TaN (11-20) [P-6m2] contact to ScAl3N4 (010) [Cm] [wurtzite (11-20)], fit 2
functional: r²SCAN+rVV10 with HSE06 band edges
remark: this method failed a lab check: a barrier's change between two metals on one substrate
electron barrier: 2.03 eV
hole barrier: 3.01 eV

Nb3Sn (100) [Pm-3n] contact to Y2Ti2O7 (100) [Fd-3m]
functional: r²SCAN+rVV10 with HSE06 band edges
remark: this method failed a lab check: a barrier's change between two metals on one substrate
electron barrier: 0.492 eV
hole barrier: 4.01 eV

TiAl (101) [P4/mmm] contact to Ag2SiS3 (001) [P21/c]
functional: r²SCAN+rVV10 with HSE06 band edges
remark: this method failed a lab check: a barrier's change between two metals on one substrate
electron barrier: 0.593 eV
hole barrier: 1.91 eV

ZnTe (110) contacted by Cd
functional: r²SCAN with HSE06 band edges
remark: this method failed a lab check: a barrier's change between two contacts on one III–V crystal; this method failed a lab check: a barrier's change between two nitrides or other such compounds on Si or Ge
electron barrier: 1.27 eV
hole barrier: 0.686 eV

film of Cu (001) on rock salt-type BaO (001)
functional: r²SCAN+rVV10 with HSE06 band edges
electron barrier: 1.25 eV

Cu2GeTe3 (101) [Imm2] contact to ZnS (111)A [F-43m]
functional: r²SCAN+rVV10 with HSE06 band edges
remark: this method failed a lab check: a barrier's change between two metals on one substrate
electron barrier: 1.92 eV
hole barrier: 1.48 eV

Al on InGaP2(001)
functional: r²SCAN with HSE06 band edges
remark: this method failed a lab check: a barrier's change between two contacts on one III–V crystal; this method failed a lab check: a barrier's change between two nitrides or other such compounds on Si or Ge
electron barrier: 0.855 eV
hole barrier: 0.879 eV

YPt3 (111) [Pm-3m] contact to KAlF4 (102) [P4/mbm]
functional: r²SCAN+rVV10 with HSE06 band edges
remark: this method failed a lab check: a barrier's change between two metals on one substrate
electron barrier: 2.90 eV
hole barrier: 6.80 eV

Mo2GaC (0001) [P63/mmc] contact to SrZn2P2 (0001) [P-3m1]
functional: r²SCAN+rVV10 with HSE06 band edges
remark: this method failed a lab check: a barrier's change between two metals on one substrate
electron barrier: 0.391 eV
hole barrier: 1.05 eV

TbHg (100) [Pm-3m] contact to MgAs4 (100) [P41212]
functional: r²SCAN+rVV10 with HSE06 band edges
remark: this method failed a lab check: a barrier's change between two metals on one substrate; 4f levels left out
electron barrier: 0.560 eV
hole barrier: 0.842 eV

film of Ru (0001) on orthorhombic perovskite-type LaScO3 (100)
functional: r²SCAN+rVV10 with HSE06 band edges
electron barrier: 2.43 eV

CoAl (100) [Pm-3m] contact to AgAlTe2 (103) [I-42d], fit 2
functional: r²SCAN+rVV10 with HSE06 band edges
remark: this method failed a lab check: a barrier's change between two metals on one substrate
electron barrier: 1.65 eV
hole barrier: 0.317 eV

SiGe (110) contacted by ZrGe2
functional: r²SCAN with HSE06 band edges
electron barrier: 0.703 eV
hole barrier: 0.331 eV

Hf5Al3N (10-11) [P63/mcm] contact to SrAs (10-10) [P-62m]
functional: r²SCAN+rVV10 with HSE06 band edges
remark: this method failed a lab check: a barrier's change between two metals on one substrate
electron barrier: -0.139 eV
hole barrier: 0.711 eV

ZnSe (110) contacted by CoSi
functional: r²SCAN with HSE06 band edges
remark: this method failed a lab check: a barrier's change between two contacts on one III–V crystal; this method failed a lab check: a barrier's change between two nitrides or other such compounds on Si or Ge
electron barrier: 0.971 eV
hole barrier: 1.32 eV

P63/mmc Mg(0001) on R-3m RbTmO2(0001), fit 3
functional: r²SCAN+rVV10 with HSE06 band edges
remark: this method failed a lab check: a barrier's change between two metals on one substrate; 4f levels left out
electron barrier: 4.34 eV
hole barrier: 0.778 eV

film of W (110) on HfO2 (110) (polar orthorhombic hafnia type)
functional: r²SCAN+rVV10 with HSE06 band edges
electron barrier: 2.30 eV

Fm-3m Ca(111) on P63/mmc Al5C3N(0001)
functional: r²SCAN+rVV10 with HSE06 band edges
remark: this method failed a lab check: a barrier's change between two metals on one substrate
electron barrier: 0.190 eV
hole barrier: 2.11 eV

PdCoO2 (01-15) [R-3m] contact to GeAsSe (001) [Pnna]
functional: r²SCAN+rVV10 with HSE06 band edges
remark: this method failed a lab check: a barrier's change between two metals on one substrate
electron barrier: 1.09 eV
hole barrier: 1.19 eV

ZrSiSe (001) [P4/nmm] contact to AgYTe2 (001) [P-421m]
functional: r²SCAN+rVV10 with HSE06 band edges
remark: this method failed a lab check: a barrier's change between two metals on one substrate
electron barrier: 1.13 eV
hole barrier: 0.306 eV

Ni3P (110) [I-4] contact to BaZrO3 (100) [Pm-3m]
functional: r²SCAN+rVV10 with HSE06 band edges
remark: this method failed a lab check: a barrier's change between two metals on one substrate
electron barrier: 1.46 eV
hole barrier: 3.22 eV

Al (110) [Fm-3m] contact to La2Zr2O7 (110) [Fd-3m]
functional: r²SCAN+rVV10 with HSE06 band edges
remark: this method failed a lab check: a barrier's change between two metals on one substrate
electron barrier: 1.07 eV
hole barrier: 4.47 eV

HoAs (100) [Fm-3m] contact to ScN (100) [Fm-3m]
functional: r²SCAN+rVV10 with HSE06 band edges
remark: this method failed a lab check: a barrier's change between two metals on one substrate; 4f levels left out
electron barrier: 0.177 eV
hole barrier: 0.746 eV

Co (110) [Fm-3m] contact to SrZrN2 (10-14) [R-3m], fit 2
functional: r²SCAN+rVV10 with HSE06 band edges
remark: this method failed a lab check: a barrier's change between two metals on one substrate
electron barrier: -0.0760 eV
hole barrier: 1.22 eV